DFT results

| crystal | space group | system | functional | result | experiment |
|---|---|---|---|---|---|
| rhombohedral Bi1 Cs1 In1 Tl1 | #160 | - | PBEsol | lowest ω_opt(Γ) (< 0 if imaginary) 43.13 cm⁻¹ | - |
| rhombohedral Li1 Rh1 Se2 | #166 | - | LDA | average volume per atom 17.6 Å³ per atom | - |
| 15R-silicon carbide | - | under +1.5% shear between [11-20] and [1-100] | AK13 | CBM effective mass 0.39 mₑ | unstrained SiC (15R, R3m): electron mass = 1 m_e |
| HfFe2Pd9 | P4/mmm | +2% biaxial strain in the (110) plane, other dimensions held | mTASK | DOS near E_F (about ±0.4 eV) 0.480 states/eV per atom; DOS spin polarization near E_F -21.35 %; largest atomic spin magnetic moment 3.818 Bohr magnetons | - |